DFT results

1. orthorhombic RuZrP (space group Pnma, no. 62): rev-vdW-DF2 density of states within about 0.4 eV of the Fermi level 0.552 states/eV per atom
2. FeB-type HfSi (space group Pnma), (001) surface, 7.9 Å film: PET-OMAD-S (machine-learned potential) surface energy 2.3 J/m²
3. SnPbTe2, thin film exposing the (110) face, approximately 10 Å thick, {100} in cubic notation, with platinum replacing the outermost tin: r2SCAN+rVV10 (remark: doubtful) density of states within about 0.2 eV of the Fermi level 0.603 states/eV per atom
4. TiWC2 (space group R-3m), (11-20) surface, 9.1 Å film: DFT (LDA) mean distance to the nearest neighbour 2.078 Å, distance between the film's outermost nuclei 7.669 Å, shortest distance between two atoms 2.004 Å
5. rock salt TiN(110), 8.9 Å thin film: WC work function 2.9 eV [lab value: TiN (Fm-3m): work function 4.6 eV]
6. geikielite (MgTiO3) (space group R-3), (0001) surface, 13.9 Å film: SevenNet-l3i5 (machine-learned potential) surface energy 1.0 J/m²
7. trigonal ZnCoTe2(10-10) (space group P-3m1, no. 164), 3.6 Å thin film: DFT (PBEsol) surface energy 0.6 J/m²
8. rhombohedral ordered Mg0.5Zn0.5O(11-20) (space group R3m, no. 160), 9.7 Å thin film: DFT (r2SCAN) mean distance to the nearest neighbour 1.923 Å, distance between the film's outermost nuclei 8.084 Å, shortest distance between two atoms 1.851 Å